Calculated properties

| formula | symmetry | case | method | remark | result | experimental value |
|---|---|---|---|---|---|---|
| HfPtNiIn | F$\bar{4}$3m | - | DFT-HSE06 | - | calculated band gap 0.0 eV | - |
| Nb$_{3}$Mo$_{3}$AgAl | R3 | - | r²SCAN+SOC | - | density of states within about 0.2 eV of the Fermi level 0.999 states/eV per atom | - |
| KBrF$_{2}$ | P6$_{3}$/mmc | - | DFT-r2SCAN | - | density 2.731 g/cm³; mean distance to the nearest neighbour 2.155 Å; lattice constant a 4.321 Å; lattice constant c 11.81 Å; mean distance from the K site to its 6 nearest neighbours 2.677 Å | - |
| Al$_{6}$PAs$_{4}$Sb | P3m1 | - | DFT-PBEsol | - | volume 23 Å³/atom | - |
| HfMoZrCN$_{2}$ | Cmcm | - | optB86b-vdW | - | density of states within about 0.4 eV of the Fermi level 0.544 states/eV per atom | - |
| B$_{2}$NAs | P$\bar{4}$m2 | -0.8% uniaxial strain parallel to [001] | DFT-r2SCAN | without LO-TO splitting | top optical phonon 865 cm-1 | - |
| Ti2RuZn | P4/mmm | - | DFT-PBEsol | - | phonon-limited resistivity at 300 K 22 μΩ cm | - |
| SrZn$_{2}$P$_{2}$ | P$\bar{3}$m1 | - | DFT-PBEsol | - | lowest optical phonon at the zone centre (negative if imaginary) 80.93 cm⁻¹; mean lattice thermal conductivity at 300 K 8.814 W/(m K); lattice thermal conductivity across the c axis at 300 K 10.26 W/(m K); lattice thermal conductivity along the c axis at 300 K 5.927 W/(m K); mean lattice thermal conductivity at 300 K with a single isotope of each element 9.339 W/(m K) | - |
| Si$_{2}$CN$_{4}$ | Aea2 | +1.2% uniaxial strain parallel to [100] | HISS | - | calculated smallest direct gap 6.655 eV; energy relative to the unstrained cell 0.974 meV/atom; uniaxial stress, positive in tension 1.980 GPa | - |
| Zr$_{2}$PdSi$_{2}$ | Immm | - | DFT (LDA) | - | volume 16 Å³/atom | - |
| FrAgF5 | C2/m | -1% biaxial strain in the (010) plane | MGGAC | - | density of states within about 0.2 eV of the Fermi level 0.078 states/eV per atom | - |
| LiYTe2 | P4/mmm | - | DFT-PBEsol | - | volume 28 Å³/atom | - |
| HgZn$_{4}$Se$_{4}$Te | Imm2 | - | TM | doubtful: it includes the strain energy of another functional's geometry | energy of formation -0.5 eV/atom | - |
| RbLiSnCl6 | P312 | -0.8% biaxial strain in the (0001) plane | DFT-r2SCAN | - | volume 30 Å³/atom | - |
| Y$_{2}$InCu$_{3}$O$_{6}$ | C2/m | pressure: 8 GPa | DFT-r2SCAN | - | longest distance from O to its first shell of neighbours 1.791 Å; change in volume -5.551 % | - |
| Al$_{2}$In$_{2}$P$_{2}$AsSb | P1 | - | PBEsol+D3 | - | calculated band gap 0.8 eV | - |
| MgTi$_{2}$Au$_{3}$ | P4/mmm | - | mBEEF | - | energy of formation -0.6 eV/atom | - |
| Sr2Mg2PdPtSi4 | C222 | - | DFT-HSE06 | - | lowest optical phonon at the zone centre (negative if imaginary) 75.52 cm⁻¹ | - |
| LaNiO4 | P-1 | - | DFT-r2SCAN | - | energy of formation -1.9 eV/atom | - |
| Mg2Cu3As | R-3m | - | rev-vdW-DF2 | - | energy of formation -0.2 eV/atom | - |
| InB$_{3}$P$_{3}$Sb | R3m | - | DFT-PBEsol | - | density of states within about 0.2 eV of the Fermi level 0.183 states/eV per atom; shear modulus (Hill average) 49.71 GPa; Young's modulus (Hill average) 128.1 GPa; elastic constant C11 158.1 GPa; elastic constant C12 38.36 GPa; elastic constant C13 76.22 GPa | - |
| Sr$_{3}$SiCl$_{2}$ | Immm | - | HISS | - | volume 31 Å³/atom | - |
| KY$_{2}$F$_{7}$ | Cmmm | in the unit cell of KSc$_{2}$F$_{7}$ | DFT-PBEsol | - | calculated smallest direct gap 6.394 eV | - |
| Mg2PbGeSb4 | I-4 | - | MACE-MPA-0 (machine-learned potential) | - | volume 34 Å³/atom | - |
| SnGe$_{12}$Si$_{3}$ | P3m1 | (0001)-plane biaxial strain: -1.5% | GFN1-xTB (tight binding) | - | energy relative to the unstrained cell 4.842 meV/atom; mean in-plane stress, positive in tension -2.136 GPa | - |
| CaGaP | P4/nmm | - | SevenNet-l3i5 (machine-learned potential) | - | lowest optical phonon at the zone centre (negative if imaginary) 43.55 cm⁻¹ | - |
| BaSrAl$_{4}$ | Imm2 | - | PET-OMat-S (machine-learned potential) | - | bulk modulus 40 GPa | - |
| As$_{2}$S$_{3}$ | Pmn2$_{1}$ | - | r²SCAN0 | - | calculated band gap 3.6 eV | As2S3 (monoclinic, P21/c): band gap = 2.5 eV |
| Cs$_{2}$GaF$_{5}$ | P4/mmm | - | DFT-PBEsol | - | bulk modulus 25 GPa | - |
| antiperovskite Ba$_{3}$SnO | - | - | optB88-vdW | - | calculated band gap 0.0 eV | - |
| KBaSb | P4/nmm | - | r²SCAN0 | - | onset of strong absorption (10 per μm) 2.950 eV; reflectance at 589 nm 20.07 %; refractive index at 589 nm 2.623; extinction coefficient at 589 nm 0.000; refractive index at 193 nm 0.865; extinction coefficient at 193 nm 1.380 | - |
| MnS$_{2}$ | Pa$\bar{3}$ | - | DFT-r2SCAN | - | volume 14 Å³/atom | - |